First-principles data

Calculations on Al$_{4}$N$_{3}$As (space group Pmm2, no. 25) with HSE06 hybrid DFT yield an average DOS within approximately ±0.2 eV of the Fermi level of 0.091 states/eV per atom. With DFT (PBEsol), we obtain for Y$_{2}$RuNiZn (space group Imm2, no. 44) (-1% isotropic strain within the (001) plane) an average DOS within approximately ±0.2 eV of the Fermi level of 0.640 states/eV per atom, a total energy per atom referenced to zero strain of 1.760 meV per atom and a mean in-plane stress (negative in compression) of -1.667 GPa. Calculations on Ti$_{4}$Co$_{3}$Cu (space group Pmmm, no. 47) (+1.5% shear, axes [100] and [010]) with vdW-DF2 yield an average DOS within approximately ±0.2 eV of the Fermi level of 0.998 states/eV per atom, a degree of spin polarisation around E$_{F}$ of 34.75 % and a largest atomic spin magnetic moment of 0.825 μ_B. With r2SCAN meta-GGA, we obtain for NiSi (space group Pmmn, no. 59) (+3% shear, axes [010] and [100]) an average DOS within approximately ±0.2 eV of the Fermi level of 0.261 states/eV per atom, an average band velocity magnitude at E$_{F}$ of 5.944 10⁵ m/s, a total energy per atom referenced to zero strain of 3.979 meV per atom and a τ of 3.788 GPa. Calculations on TaMoPtNi (space group Pmmm, no. 47) with TM yield an average DOS within approximately ±0.2 eV of the Fermi level of 0.757 states/eV per atom and an average band velocity magnitude at E$_{F}$ of 3.721 10⁵ m/s. With HSE06 hybrid DFT, we obtain for MgTi$_{2}$Rh$_{3}$ (space group P4/mmm, no. 123) an average DOS within approximately ±0.2 eV of the Fermi level of 0.497 states/eV per atom. Calculations on Nb3AlC (space group Pm-3m) with r2SCAN meta-GGA yield an average DOS within approximately ±0.2 eV of the Fermi level of 1.276 states/eV per atom. With DFT (PBEsol), we obtain for Hf2CuNi3Al2 (space group P-4m2) an average DOS within approximately ±0.2 eV of the Fermi level of 0.616 states/eV per atom, a Voigt–Reuss–Hill shear modulus of 43.42 GPa, a Young's modulus (Voigt–Reuss–Hill average) of 119.9 GPa, an elastic stiffness coefficient c$_{11}$ of 236.3 GPa, an elastic stiffness coefficient c$_{12}$ of 126.9 GPa and an elastic stiffness coefficient c$_{13}$ of 138.8 GPa. Calculations on Sr$_{2}$NiCuSb$_{2}$ (space group P$\bar{6}$m2, no. 187) (+2.4% isotropic strain within the (0001) plane) with r2SCAN+rVV10 yield an average DOS within approximately ±0.2 eV of the Fermi level of 0.686 states/eV per atom, a total energy per atom referenced to zero strain of 13.86 meV per atom and a mean in-plane stress (negative in compression) of 3.383 GPa. With r2SCAN+SOC, we obtain for Mg$_{2}$IrSi$_{2}$ (space group P4/mbm, no. 127) an average DOS within approximately ±0.2 eV of the Fermi level of 0.139 states/eV per atom. Calculations on NbPt (space group P4/mmm, no. 123) with HSE06 hybrid DFT yield an average DOS within approximately ±0.2 eV of the Fermi level of 0.450 states/eV per atom and an average band velocity magnitude at E$_{F}$ of 7.314 10⁵ m/s. Calculations on AgCu2Ti (space group I-4m2) with DFT (PBEsol) yield an average DOS within approximately ±0.2 eV of the Fermi level of 0.828 states/eV per atom, an average band velocity magnitude at E$_{F}$ of 2.794 10⁵ m/s, a Voigt–Reuss–Hill shear modulus of 43.16 GPa, a Young's modulus (Voigt–Reuss–Hill average) of 118.0 GPa, an elastic stiffness coefficient c$_{11}$ of 171.8 GPa and an elastic stiffness coefficient c$_{12}$ of 132.1 GPa. Calculations on LiCo2Si (space group Fm-3m) with DFT (PBEsol) yield an average DOS within approximately ±0.2 eV of the Fermi level of 0.599 states/eV per atom and an average band velocity magnitude at E$_{F}$ of 3.749 10⁵ m/s. Calculations on Mo$_{3}$STe$_{5}$ (space group P3m1, no. 156) with r2SCAN+rVV10 yield an average DOS within approximately ±0.2 eV of the Fermi level of 0.353 states/eV per atom. Calculations on Hf$_{5}$BN$_{4}$ (space group I4/m, no. 87) (under 3 GPa pressure) with r2SCAN meta-GGA yield an average DOS within approximately ±0.2 eV of the Fermi level of 0.240 states/eV per atom. With r2SCAN meta-GGA, we obtain for SrSc$_{2}$In$_{3}$ (space group P4/mmm, no. 123) an average DOS within approximately ±0.2 eV of the Fermi level of 0.674 states/eV per atom, an intraband plasma frequency ω$_{p}$ (isotropic average) of 3.291 eV, a ħω_p,ab of 3.740 eV, an intraband plasma energy for polarisation parallel to the c axis of 2.127 eV, a (ρλ)_avg over directions of 20.16 10⁻¹⁶ Ω m² and a resistivity–mean free path product in the basal plane of 15.93 10⁻¹⁶ Ω m².